Task: estimate the MACE-MPA-0 (machine-learned potential) result for AgInAu2Sn2 [R3m].
Answer: G_Hill 11.19 GPa, Young's modulus (Voigt–Reuss–Hill average) 31.59 GPa, elastic tensor component C11 75.13 GPa, elastic tensor component C12 53.16 GPa, elastic tensor component C13 49.44 GPa and elastic tensor component C33 77.89 GPa

Task: estimate the rev-vdW-DF2 result for Ti3S4Se2 [P3m1].
Answer: volume 19.8 A^3/atom